First-principles data

Formula & Space group & Functional & Result & measured \\
\hline
SiB₄CO₆ & F4̄3m & AFQMC on the volume (with the RPA's size correction and r²SCAN's curve) & volume from auxiliary-field quantum Monte Carlo 7.41 Å3/atom; AFQMC bulk modulus 297 GPa & - \\
potassium palladium chloride (K₁₀Pd₅Cl₂₄) & P4/mmm & HSEsol & mean atomic volume 28.4 Å3/atom & - \\
LiVI3 & R3c & r²SCAN+rVV10 & ρ_calc 4.97 g cm⁻³; energy above the lowest-energy combination of other phases 60 meV per atom; cohesive energy per atom 3.18 eV per atom & - \\
thorium rhodium antimonide (ThRhSb) & P6₃mc & DFT (r2SCAN) & mean atomic volume 23.8 Å3/atom & - \\
tin bromide (SnBr₂) & Fm3̄m & vdW-DF-cx & ρ_calc 4.94 g cm⁻³; energy above the lowest-energy combination of other phases 78 meV per atom & SnBr2 (Pnma): density = 4.923 g/cm³ \\
Y₂HfO₄Cl₂ & I4/mmm & r²SCAN+D4 & ρ_calc 5.94 g cm⁻³; energy above the lowest-energy combination of other phases 62 meV per atom & - \\
niobium ruthenium arsenide (NbRuAs) & P6̄2m & DFT (PBEsol) & ΔH_f -0.48 eV per atom & - \\
lanthanum nickel oxide (La₂Ni₂O₅) & C2/c & DFT (r2SCAN) & ρ_calc 6.96 g cm⁻³; energy above the lowest-energy combination of other phases 28 meV per atom; cohesive energy per atom 6.03 eV per atom & - \\
KGd3S5 & Cmcm & DFT (PBE) & ΔH_f -1.97 eV per atom & - \\
magnesium zinc selenide (Mg₃ZnSe₄) & Pm & HSEsol & calculated energy gap 3.13 eV & - \\
BaNiOF₂ & P4/mmm & r²SCAN+U & maximum magnetic moment on an individual atom 1.69 μB; saturation magnetization 0.00 T; energy change from FM to the most stable non-FM ordering -92 meV per magnetic atom & - \\
thallium manganese selenide (Tl₂Mn₃Se₄) & C2/m & DFT (r2SCAN) & maximum magnetic moment on an individual atom 4.14 μB; saturation magnetization 0.00 T; energy change from FM to the most stable non-FM ordering -257 meV per magnetic atom & - \\
Tm₅CuTl₂ intermetallic & I4/mcm & DFT (r2SCAN) & mean atomic volume 25.6 Å3/atom & - \\
KCN & Cmc2₁ & DFT (r2SCAN) & ρ_calc 2.20 g cm⁻³; energy above the lowest-energy combination of other phases 646 meV per atom; cohesive energy per atom 4.27 eV per atom; DOS(E_F) 0.17 per eV per atom & KCN (Fm-3m): density = 1.5 g/cm³ (298 K) \\
rubidium vanadium chloride (RbVCl₃) & P6₃/mmc & DFT (r2SCAN) & magnetization μ_0M (r2SCAN) 0.00 T & - \\
AcSbP & P4/nmm & DFT (r2SCAN) & ρ_calc 7.16 g cm⁻³; energy above the lowest-energy combination of other phases 235 meV per atom; cohesive energy per atom 4.08 eV per atom; DOS(E_F) 1.05 per eV per atom & - \\